With r2SCAN, we obtain for Zr₄Sb₃ in #220 a rigidity modulus of 59 GPa and a Young's modulus of elasticity of 151 GPa.
With r2SCAN+U, we obtain for Fe₅Ru₃O₁₅ in #182 a magnetization M of 0.00 μB/atom.